Simulation summary

r2SCAN+rVV10 + harmonic transition-state theory on rescaled rev-vdW-DF2 geometries and vibrations predicts that outward migration of B at the FM Ni(100) surface (B areal density 1.8 nm⁻², from the energetically preferred site 2.15–4.3 Å below the surface to that in the top 2.15 Å) (remark: not checked against measurements; a whole plane shifted sideways, so it may depend on the slab's size; the saddle leads to a state with a displaced host atom) has a log₁₀(k/s⁻¹) at 200 °C of 4.3, a log₁₀(k/s⁻¹) at 300 °C of 5.9 and a log₁₀(k/s⁻¹) at 400 °C of 7.0.
BEEF-vdW + harmonic transition-state theory on rescaled rev-vdW-DF2 geometries and vibrations gives near-surface H out-diffusion in Pt(111) (most weakly bound H of a 10.6 atoms/nm² adlayer (5 per cell), others left on the surface, from its most stable site ≤2.15 Å deep to the most stable surface site, no tunneling) (remark: not checked against measurements) a log₁₀(k/s⁻¹) at 200 °C of 11.6, a log₁₀(k/s⁻¹) at 300 °C of 11.9 and a log₁₀(k/s⁻¹) at 400 °C of 12.1.
r2SCAN+rVV10 + harmonic transition-state theory on rescaled rev-vdW-DF2 geometries and vibrations predicts that out-diffusion of hydrogen at the stepped (211) surface of rhodium (H loading 15.5 atoms/nm² (11 per cell), one atom—the most weakly bound—moving from its preferred site 2.15–4.3 Å deep to its preferred site ≤ 2.15 Å deep, rest of the layer on the surface, without tunneling) (remark: not checked against measurements; the slab may have a lower magnetic state) has a log₁₀(k/s⁻¹) at 200 °C of 8.0, a log₁₀(k/s⁻¹) at 300 °C of 8.8 and a log₁₀(k/s⁻¹) at 400 °C of 9.4.
BEEF-vdW + harmonic transition-state theory on rescaled rev-vdW-DF2 geometries and vibrations predicts that the inward N diffusion step at the NiAl(110) surface terminated by Al and Ni (7 N adatoms per cell (10.0 per nm²), the least tightly bound one going from its lowest-energy adsorbed state to its lowest-energy absorbed state up to 2.15 Å deep, the rest staying on the surface) (remark: not checked against measurements; the layer reconstructs the surface, and other reconstructions may be lower; metastable, as a structure with a displaced host atom lies over 1 eV lower) has a log₁₀(k/s⁻¹) at 200 °C of -6.1, a log₁₀(k/s⁻¹) at 300 °C of -2.8 and a log₁₀(k/s⁻¹) at 400 °C of -0.5.
RPBE + harmonic transition-state theory on rescaled rev-vdW-DF2 geometries and vibrations gives outward diffusion of F at the Si-terminated ZrSi2(021) surface (axes c < a < b, the most weakly bound atom of an adsorbed layer of 9.8 F atoms/nm² (6 per cell), with the others left on the surface, from its most stable site 2.58 to 5.16 Å deep to that up to 2.58 Å deep) (remark: not checked against measurements; a lower minimum on the inner side makes the barrier from there higher; the saddle leads to a state with another adatom moved) a log₁₀(k/s⁻¹) at 200 °C of 6.5, a log₁₀(k/s⁻¹) at 300 °C of 7.6 and a log₁₀(k/s⁻¹) at 400 °C of 8.4.
BEEF-vdW + harmonic transition-state theory on rescaled rev-vdW-DF2 geometries and vibrations predicts that diffusion of subsurface N toward the Si-terminated tetragonal WSi<sub>2</sub>(112) surface (4.8 N/nm² adlayer (4/cell), weakest-bound atom, 2.15–4.3 Å deep → subsurface ≤ 2.15 Å deep, most stable site of each range, rest on the surface) (remark: not checked against measurements) has a log₁₀(k/s⁻¹) at 200 °C of 6.9, a log₁₀(k/s⁻¹) at 300 °C of 8.0 and a log₁₀(k/s⁻¹) at 400 °C of 8.8.
transition-state theory on r2SCAN+rVV10 predicts that the reaction Zn-O + H2 → Zn-H + H-O of one molecule with one Zn-O bond in glassy Zn<sub>2</sub>SiO<sub>4</sub> (one 2.01 Å bond taken as a low-product site, its attacked Zn bound to 5 O and its leaving O bound to 1 Si and 2 Zn at 95° and 140° to the bond) (remark: not checked against measurements; a learned potential made the glass; other bonds change too; the search is unsure in glasses with a metal; reducing the cations instead may be far more favourable; no tunnelling or back reaction) has a log10(k/s⁻¹) at 400 °C, with the molecule already next to the bond of 3.3, a lg r at 400 °C (reaction frequency r per bond in s⁻¹, gas uptake equilibrated at 1 bar) of -1.6, a log10(k/s⁻¹) at 900 °C, with the molecule already next to the bond of 6.7 and a lg r at 900 °C (reaction frequency r per bond in s⁻¹, gas uptake equilibrated at 1 bar) of 1.9.
transition-state theory on r2SCAN+rVV10 predicts that the reaction Sn-O + H2O → Sn-OH + H-O of one molecule with one Sn-O bond in glassy SnO<sub>2</sub> (scission of a representative 2.05 Å bond, with 6 O around the attacked tin and 3 Sn around the leaving oxygen, whose other bonds lie 102° and 130° from it) (remark: not checked against measurements; a learned potential made the glass; other bonds change too; may be several orders of magnitude too high; the search is unsure in glasses with a metal; includes the molecule's move from another atom, where it may react more easily; the attacked bond doesn't fully break; no tunnelling or back reaction) has a log10(k/s⁻¹) at 25 °C, with the molecule already next to the bond of 11.6.
rev-vdW-DF2 + harmonic transition-state theory predicts that B diffusion from a deeper to a shallower site at Si/Ti-terminated TiSi(210) (axes b < c < a, 1.0 B atoms/nm², from its most stable site 2.15 to 4.3 Å deep to that up to 2.15 Å deep) (remark: not checked against measurements) has a log₁₀(k/s⁻¹) at 200 °C of -6.7, a log₁₀(k/s⁻¹) at 300 °C of -3.3 and a log₁₀(k/s⁻¹) at 400 °C of -0.9.
transition-state theory on r2SCAN+rVV10 predicts that the reaction Si-O + NH3 → Si-NH2 + H-O of one molecule with one Si-O bond in amorphous Y2Si2O7 (at one 1.61 Å bond picked for a low transition state, with the attacked Si bonded to 4 O, and the leaving O to 1 Si and 2 Y at angles of 120° and 130° to the bond) (remark: not checked against measurements; a learned potential made the glass; other bonds change too; may be several orders of magnitude too high; the search is unsure in glasses with a metal; includes the molecule's move from another atom, where it may react more easily; rough, as the saddle's unstable mode wasn't resolved; the attacked bond doesn't fully break; a higher saddle may lie on the way; no tunnelling or back reaction) has a log10(k/s⁻¹) at 25 °C, with the molecule already next to the bond of -11.4.
r2SCAN+rVV10 + harmonic transition-state theory on rescaled rev-vdW-DF2 geometries and vibrations predicts that outward diffusion of H at the Pd(111) surface (the most weakly bound atom of an adsorbed layer of 15.1 H atoms/nm² (9 per cell), with the others left on the surface, from its most stable site 2.15 to 4.3 Å deep to that up to 2.15 Å deep, no tunneling) (remark: not checked against measurements) has a log₁₀(k/s⁻¹) at 200 °C of 9.7, a log₁₀(k/s⁻¹) at 300 °C of 10.1 and a log₁₀(k/s⁻¹) at 400 °C of 10.4.
BEEF-vdW + harmonic transition-state theory on rescaled rev-vdW-DF2 geometries and vibrations predicts that the inward F diffusion step at the NiSi(010) surface terminated by Ni and Si (in the b < a < c setting, the least strongly adsorbed atom of 5.2 F atoms/nm² (3 atoms/cell), the others still on the surface, from the most stable adsorbed site to the most stable site in the top 2.15 Å) (remark: not checked against measurements; rough, as the saddle is mainly a motion of other atoms; the saddle leads to a state with a displaced host atom) has a log₁₀(k/s⁻¹) at 200 °C of -29.2, a log₁₀(k/s⁻¹) at 300 °C of -21.9 and a log₁₀(k/s⁻¹) at 400 °C of -16.8.
RPBE + harmonic transition-state theory on rescaled rev-vdW-DF2 geometries and vibrations predicts that near-surface H out-diffusion in Cu(100) (most weakly bound H of a 15.4 atoms/nm² adlayer (9 per cell), others left on the surface, from its most stable site ≤2.15 Å deep to the most stable surface site, no tunneling) (remark: not checked against measurements; a host atom moved far off its site; metastable, as a structure with another adatom moved lies lower; rough, as the saddle is mainly a motion of other atoms; the saddle leads to a state with another adatom moved) has a log₁₀(k/s⁻¹) at 200 °C of 8.3, a log₁₀(k/s⁻¹) at 300 °C of 9.1 and a log₁₀(k/s⁻¹) at 400 °C of 9.7.
r2SCAN+rVV10 + harmonic transition-state theory on rescaled rev-vdW-DF2 geometries and vibrations gives the inward B diffusion step at the RhAl(110) surface terminated by Al and Rh (1.3 × 10¹⁴ B atoms/cm², migration from the most favorable site no deeper than 2.15 Å to the most favorable one 2.15–4.3 Å deep) (remark: not checked against measurements) a log₁₀(k/s⁻¹) at 200 °C of -14.2, a log₁₀(k/s⁻¹) at 300 °C of -9.5 and a log₁₀(k/s⁻¹) at 400 °C of -6.1.
rev-vdW-DF2 + harmonic transition-state theory gives outward diffusion of S at the Si-terminated TaSi2(10-12) surface (1.0 S atoms/nm², from its most stable site up to 2.15 Å deep to that on the surface) (remark: not checked against measurements; a host atom moved far off its site; metastable, as a structure with a displaced host atom lies over 1 eV lower; a lower route may have been missed) a log₁₀(k/s⁻¹) at 200 °C of 7.4, a log₁₀(k/s⁻¹) at 300 °C of 8.3 and a log₁₀(k/s⁻¹) at 400 °C of 9.0.
r2SCAN+rVV10 + harmonic transition-state theory on rescaled rev-vdW-DF2 geometries and vibrations predicts that inward transport of O at the Si-terminated hexagonal MoSi<sub>2</sub>(10-11) surface (1.4 oxygen atoms nm⁻², surface to subsurface (depth ≤ 2.15 Å), most stable site in each region) (remark: not checked against measurements; the saddle leads to a state with a displaced host atom) has a log₁₀(k/s⁻¹) at 200 °C of -14.6, a log₁₀(k/s⁻¹) at 300 °C of -9.7 and a log₁₀(k/s⁻¹) at 400 °C of -6.3.
transition-state theory on r2SCAN+rVV10 gives the reaction Si-O + NH3 → Si-NH2 + H-O of one molecule with one Si-O bond in amorphous Hf2Si2O5N2 (at one 1.65 Å bond picked as typical, with the attacked Si bonded to 2 O and 2 N, and the leaving O to 1 Si and 2 Hf at angles of 85° and 133° to the bond) (remark: not checked against measurements; a learned potential made the glass; other bonds change too; the search is unsure in glasses with a metal; the highest of 2 saddles; includes the molecule's move from another atom, where it may react more easily; a higher saddle may lie on the way; no tunnelling or back reaction) a log10(k/s⁻¹) at 400 °C, with the molecule already next to the bond of -1.5 and a log10(k/s⁻¹) at 900 °C, with the molecule already next to the bond of 4.8.
r2SCAN+rVV10 + harmonic transition-state theory on rescaled rev-vdW-DF2 geometries and vibrations gives outward diffusion of H at the ferromagnetic Co(0001) surface (the most weakly bound atom of an adsorbed layer of 10.5 H atoms/nm² (5 per cell), with the others left on the surface, from its most stable site up to 2.15 Å deep to that on the surface, no tunneling) (remark: not checked against measurements) a log₁₀(k/s⁻¹) at 200 °C of 10.7, a log₁₀(k/s⁻¹) at 300 °C of 11.1 and a log₁₀(k/s⁻¹) at 400 °C of 11.4.
transition-state theory on r2SCAN+rVV10 predicts that the reaction Si-F + H2S → Si-SH + HF of one molecule with one Si-F bond in fluorosilicate glass (SiOF) with 7 atomic percent fluorine (model composition Si<sub>36</sub>F<sub>8</sub>O<sub>68</sub>) (attack at Si bearing 1 F and 3 O, leaving F attached to 1 Si, at one 1.58 Å bond selected for a low-energy TS) (remark: not checked against measurements; the glass is a bond-switching model; may be several orders of magnitude too high; no tunnelling or back reaction) has a log10(k/s⁻¹) at 25 °C, with the molecule already next to the bond of -21.9 and a lg r at 25 °C (reaction frequency r per bond in s⁻¹, gas uptake equilibrated at 1 bar) of -21.9.
transition-state theory on r2SCAN+rVV10 predicts that the reaction Si-Si + H2S → Si-SH + H-Si of one molecule with one Si-Si bond in hydrogenated amorphous silicon carbide (a-SiC:H, 42 at.% H, Si<sub>40</sub>C<sub>44</sub>H<sub>60</sub> cell) (at one 2.39 Å bond picked for a low product, with the attacked Si bonded to 2 C and 2 Si, and the leaving Si to 1 H, 2 C and 1 Si at angles of 98°, 116° and 116° to the bond) (remark: not checked against measurements; the glass is a bond-switching model; other bonds change too; may be several orders of magnitude too high; no tunnelling or back reaction) has a log10(k/s⁻¹) at 25 °C, with the molecule already next to the bond of -12.7 and a lg r at 25 °C (reaction frequency r per bond in s⁻¹, gas uptake equilibrated at 1 bar) of -27.1.
transition-state theory on r2SCAN+rVV10 gives the reaction Si-O + H2S → Si-SH + H-O of one molecule with one Si-O bond in glassy HfSiO<sub>4</sub> (one 1.61 Å site chosen for low transition-state and product energies, attacked Si having 4 O nearest neighbours, leaving O having 1 Si and 1 Hf, at an angle of 137° to the bond) (remark: not checked against measurements; a learned potential made the glass; other bonds change too; may be several orders of magnitude too high; the search is unsure in glasses with a metal; the highest of 2 saddles; includes the molecule's move from another atom, where it may react more easily; the attacked bond doesn't fully break; a higher saddle may lie on the way; no tunnelling or back reaction) a log10(k/s⁻¹) at 25 °C, with the molecule already next to the bond of 3.8.
rev-vdW-DF2 + harmonic transition-state theory predicts that inward diffusion of F at the Si/Ti-terminated Ti5Si3(0001) surface (the most weakly bound atom of an adsorbed layer of 4.2 F atoms/nm² (2 per cell), with the others left on the surface, from its most stable site up to 2.15 Å deep to that 2.15 to 4.3 Å deep) (remark: not checked against measurements; run without spin, though it may be magnetic) has a log₁₀(k/s⁻¹) at 200 °C of -4.1, a log₁₀(k/s⁻¹) at 300 °C of -1.2 and a log₁₀(k/s⁻¹) at 400 °C of 0.8.
RPBE + harmonic transition-state theory on rescaled rev-vdW-DF2 geometries and vibrations predicts that B in-diffusion at Ir(211) (stepped surface) (1.4 boron atoms nm⁻², surface to subsurface (depth ≤ 2.15 Å), most stable site in each region) (remark: not checked against measurements; the saddle leads to a state with a displaced host atom) has a log₁₀(k/s⁻¹) at 200 °C of -4.2, a log₁₀(k/s⁻¹) at 300 °C of -1.2 and a log₁₀(k/s⁻¹) at 400 °C of 0.9.
r2SCAN+rVV10 + harmonic transition-state theory on rescaled rev-vdW-DF2 geometries and vibrations gives N in-diffusion at Ru(10-15) (stepped surface) (10 N adatoms per cell (9.9 per nm²), the least tightly bound one going from its lowest-energy adsorbed state to its lowest-energy absorbed state up to 2.15 Å deep, the rest staying on the surface) (remark: not checked against measurements; metastable, as a structure with two adatoms bonded lies lower; rough, as the saddle is mainly a motion of other atoms; the saddle leads to a state with another adatom moved) a log₁₀(k/s⁻¹) at 200 °C of -3.7, a log₁₀(k/s⁻¹) at 300 °C of -0.7 and a log₁₀(k/s⁻¹) at 400 °C of 1.3.
r2SCAN+rVV10 + harmonic transition-state theory on rescaled rev-vdW-DF2 geometries and vibrations predicts that S diffusion away from the bulk at the Si-terminated PtSi(011) surface (a, b, c labelled so that b < a < c, 1.3 S atoms per square nanometre, from the lowest-energy site no deeper than 2.37 Å to the lowest-energy site on the surface) (remark: not checked against measurements; a host atom moved far off its site; metastable, as a structure with a displaced host atom lies lower; the saddle leads to a state with a displaced host atom) has a log₁₀(k/s⁻¹) at 200 °C of 12.2, a log₁₀(k/s⁻¹) at 300 °C of 12.4 and a log₁₀(k/s⁻¹) at 400 °C of 12.5.
transition-state theory on r2SCAN+rVV10 gives the reaction Ga-O + NH3 → Ga-NH2 + H-O of one molecule with one Ga-O bond in glassy InGaZnO<sub>4</sub> (single site picked for low TS energy, d(Ga–O) = 1.91 Å, attacked Ga coordination 5 O, leaving O coordination 2 Ga + 1 In, angles to the bond at that O = 104°, 105°) (remark: not checked against measurements; a learned potential made the glass; other bonds change too; may be several orders of magnitude too high; the search is unsure in glasses with a metal; includes the molecule's move from another atom, where it may react more easily; rough, as the saddle's unstable mode wasn't resolved; no tunnelling or back reaction) a log10(k/s⁻¹) at 25 °C, with the molecule already next to the bond of -4.1.
RPBE + harmonic transition-state theory on rescaled rev-vdW-DF2 geometries and vibrations predicts that diffusion of subsurface N toward the Al-terminated θ-CuAl<sub>2</sub>(001) surface (9.6 N/nm² adlayer (7/cell), weakest-bound atom, 2.15–5 Å deep → subsurface ≤ 2.15 Å deep, most stable site of each range, rest on the surface) (remark: not checked against measurements; the layer reconstructs the surface, and other reconstructions may be lower; a whole plane shifted sideways, so it may depend on the slab's size; metastable, as a structure with another adatom moved lies lower; a lower minimum on the inner side makes the barrier from there higher; the saddle leads to a state with another adatom moved) has a log₁₀(k/s⁻¹) at 200 °C of 1.7, a log₁₀(k/s⁻¹) at 300 °C of 3.7 and a log₁₀(k/s⁻¹) at 400 °C of 5.1.
r2SCAN+rVV10 + harmonic transition-state theory on rescaled rev-vdW-DF2 geometries and vibrations gives inward migration of H at the Mo<sub>3</sub>Si(110) surface with Si termination (H adlayer of 10.3 atoms nm⁻² (7 per cell), least tightly bound atom moving from its most stable site on the surface into the most stable site in the top 2.15 Å, others staying on the surface, no tunneling) (remark: not checked against measurements; a lower route may have been missed) a log₁₀(k/s⁻¹) at 200 °C of 1.2, a log₁₀(k/s⁻¹) at 300 °C of 3.2 and a log₁₀(k/s⁻¹) at 400 °C of 4.7.
BEEF-vdW + harmonic transition-state theory on rescaled rev-vdW-DF2 geometries and vibrations predicts that inward diffusion of O at the Al/Ru-terminated RuAl(110) surface (the most weakly bound atom of an adsorbed layer of 5.3 O atoms/nm² (4 per cell), with the others left on the surface, from its most stable site up to 2.15 Å deep to that 2.15 to 4.3 Å deep) (remark: not checked against measurements) has a log₁₀(k/s⁻¹) at 200 °C of -6.0, a log₁₀(k/s⁻¹) at 300 °C of -2.7 and a log₁₀(k/s⁻¹) at 400 °C of -0.4.
transition-state theory on r2SCAN+rVV10 predicts that the reaction Si-N + CH3OH → Si-OCH3 + H-N of one molecule with one Si-N bond in amorphous SiBCN network in which 8% of the atoms are hydrogen (simulation cell Si<sub>28</sub>B<sub>24</sub>N<sub>54</sub>C<sub>8</sub>H<sub>10</sub>) (scission of a representative 1.78 Å bond, with 4 N around the attacked silicon and 3 Si around the leaving nitrogen, whose other bonds lie 111° and 122° from it) (remark: not checked against measurements; the glass is a bond-switching model; other bonds change too; this glass's gap and easiest reactions may be those of defects; no tunnelling or back reaction) has a log10(k/s⁻¹) at 400 °C, with the molecule already next to the bond of 7.2, a lg r at 400 °C (reaction frequency r per bond in s⁻¹, gas uptake equilibrated at 1 bar) of -13.8, a log10(k/s⁻¹) at 900 °C, with the molecule already next to the bond of 9.8 and a lg r at 900 °C (reaction frequency r per bond in s⁻¹, gas uptake equilibrated at 1 bar) of -6.5.
transition-state theory on r2SCAN+rVV10 predicts that the reaction Nb-O + NH3 → Nb-NH2 + H-O of one molecule with one Nb-O bond in glassy Nb<sub>2</sub>O<sub>5</sub> (scission of a representative 2.01 Å bond, with 5 O around the attacked niobium and 3 Nb around the leaving oxygen, whose other bonds lie 105° and 124° from it) (remark: not checked against measurements; a learned potential made the glass; other bonds change too; the search is unsure in glasses with a metal; includes the molecule's move from another atom, where it may react more easily; rough, as the saddle's unstable mode wasn't resolved; no tunnelling or back reaction) has a log10(k/s⁻¹) at 400 °C, with the molecule already next to the bond of -0.3 and a log10(k/s⁻¹) at 900 °C, with the molecule already next to the bond of 5.2.
transition-state theory on r2SCAN+rVV10 gives the reaction Mg-O + H2 → Mg-H + H-O of one molecule with one Mg-O bond in glassy MgSiO<sub>3</sub> (single representative site, r(Mg–O) = 2.03 Å, 5 O on the attacked Mg, 1 Si + 2 Mg on the leaving O, angles to the bond 121°/124°) (remark: not checked against measurements; a learned potential made the glass; other bonds change too; the search is unsure in glasses with a metal; no tunnelling or back reaction) a log10(k/s⁻¹) at 400 °C, with the molecule already next to the bond of -1.8, a lg r at 400 °C (reaction frequency r per bond in s⁻¹, gas uptake equilibrated at 1 bar) of -11.1, a log10(k/s⁻¹) at 900 °C, with the molecule already next to the bond of 4.2 and a lg r at 900 °C (reaction frequency r per bond in s⁻¹, gas uptake equilibrated at 1 bar) of -3.7.